Calculated properties

ordered MgS0.25Te0.75 in Pmm2, neutral vacant magnesium site (next to 4 Te), 32-atom host supercell; DFT-PBEsol (remark: doubtful: the moment doesn't fit the electron count, so bands are partly filled on this k-mesh); total spin moment ms of the cell: 1.775 μB; highest spin moment of any atom: 0.232 μB
CuMg3Sr in P21/m, neutral vacant copper site, 60-atom host supercell; DFT-PBEsol; density of states within about 0.4 eV of the Fermi energy: 0.550 states/eV per atom
Br9Nb2S4Tl5 in C2/m, lead substituting for thallium (6-fold site), on 1 of 10 sublattice sites; DFT-r2SCAN; a-axis lattice constant: 12.37 Å; b: 16.36 Å; lattice parameter c: 7.284 Å; ⟨dNN⟩ (dopant site, 6-fold coordination): 3.077 Å; per-atom volume change ΔV/V0: -0.293 %
BeCdSSe (11-20) in P3m1, 13.3 Å thick; DFT-PBEsol; surface energy γ: 0.0 J/m2
Si15Cl in R-3m, close pair; WC (remark: doubtful: it includes the strain energy of another functional's geometry); pair interaction energy E_int (negative values indicate attraction): -2.222 eV
InSn5Y8 in I-4; DFT-r2SCAN; a-axis lattice constant: 9.305 Å; lattice parameter c: 9.314 Å
Al3As2Sb in Pm, neutral antimony-on-arsenic antisite (site 3 of 4), pure-element reservoirs, 48-atom supercell; DFT-HSE06; formation enthalpy: 0.7 eV
O6Ta2V in C2/m; DFT (LDA) (remark: doubtful: it includes the strain energy of another functional's geometry); formation energy from the elements: -2.8 eV per atom